Simulation summary

Crystal, Symmetry, Method, Result
Y3Rh6Ga5, Pmmn, r²SCAN, shear modulus 52 GPa; Young's modulus 137 GPa
InAlSeS2, Cc, r²SCAN, shear modulus 19 GPa; Young's modulus 46 GPa
HgBeSe2, I-42d, phonons at Γ and the response to a field (r2SCAN), "static permittivity, as AMSET was given it 15.5; polar phonon's effective energy 16 meV"
ZrPd2Cu, Pmmn, r²SCAN, bulk modulus 169 GPa
LiInTeS, I212121, strained cells' stresses (r2SCAN+rVV10), "longitudinal modulus, as AMSET was given it 55 GPa"
ζ-Ta4C3, R-3m, r²SCAN, density 14.69 g/cm³; energy above competing phases -3 meV/atom; cohesive energy 8.48 eV/atom; states at Fermi level 0.20 per eV per atom
Ag2CdSiSeS3, Cm, "a thermal average over PBEsol's bands (fitted to HSE06's, with spin-orbit coupling)", electrons' conductivity mass on HSE06's bands 0.219 mₑ
chalcopyrite LiInTe2, -, "r2SCAN with independent particles and HSE06's gap, at long wavelengths", long-wave birefringence by independent particles 0.013; long-wave refractive index by independent particles 2.54